ordered Hf1.5Zr0.5BiAs in P3m1 by PET-OMAD-S (machine-learned potential) -> frequency of the lowest Γ-point optical mode (negative values denote imaginary frequencies) 67.46 cm⁻¹
Sc5Pt4Si in P4/mmm by PET-OMat-S (machine-learned potential) -> frequency of the lowest Γ-point optical mode (negative values denote imaginary frequencies) 36.47 cm⁻¹
Ti2Al3Co3 in R-3m by PET-OMat-S (machine-learned potential) -> frequency of the lowest Γ-point optical mode (negative values denote imaginary frequencies) 115.0 cm⁻¹
Cu4CdSi2S7 in C2 by MACE-MPA-0 (machine-learned potential) -> frequency of the lowest Γ-point optical mode (negative values denote imaginary frequencies) 60.68 cm⁻¹
CaZn2O3 in P3m1, at 12 GPa by DFT-PBEsol -> frequency of the lowest Γ-point optical mode (negative values denote imaginary frequencies) 21.82 cm⁻¹
Nb6MnMg in Pm-3 by DFT-HSE06 -> frequency of the lowest Γ-point optical mode (negative values denote imaginary frequencies) 105.6 cm⁻¹
LaMgPS in R-3m by PET-MAD-S 1.6 (machine-learned potential) -> frequency of the lowest Γ-point optical mode (negative values denote imaginary frequencies) 62.72 cm⁻¹
Ca2AuP in R3m by DFT-PBEsol -> frequency of the lowest Γ-point optical mode (negative values denote imaginary frequencies) 76.80 cm⁻¹